formula & symmetry & theory & E$_{f}$ [eV per atom] \\
\hline
GaOs$_{2}$Ta & Fm$\bar{3}$m & r2SCAN+rVV10 & -0.4 \\